Calculated properties

Q: What does rev-vdW-DF2 give for ordered GeS0.25Se0.75 (space group Pm) (-0.5% isotropic strain within the (001) plane)?
A: The a-axis lattice constant is 4.351 angstrom, the lattice parameter b is 3.823 angstrom, the cell parameter along the c axis is 10.95 angstrom, the density ρ is 5.104 g/cm3, the average nearest-neighbor distance is 2.540 angstrom and the shortest center-to-vertex distance in the Ge coordination polyhedron is 2.435 angstrom.